Calculated properties

formula  functional  remark  result
gas-phase reaction RuCp2 + NH3 → RuCp(NH2) + CpH  ωB97M(2)//PBE0-D3(BJ)  not checked against measurements; the saddle lies below the separated products; the barrier from the reactants' complex may be much higher  activation enthalpy at 298 K (one step, from separated reactants) 241.5 kJ/mol
fully strained (unrelaxed in-plane) epitaxial Rh layer on Pt(111)  r2SCAN+rVV10  this method missed its lab check on wetting; the slab's magnetism may be an artefact  energy per atom to add monolayer 1 from the unstrained bulk metal (negative if it wets) 0.29 eV; energy per atom to add monolayer 2 from the unstrained bulk metal 0.00 eV; energy per atom to add monolayer 3 from the unstrained bulk metal 0.05 eV; change in surface energy from the first monolayer, against the bulk metal 0.69 J/m²; binding energy per atom of the first monolayer against free atoms (positive if bound) 5.50 eV; energy per atom to bury the first monolayer under the substrate's top layer -0.40 eV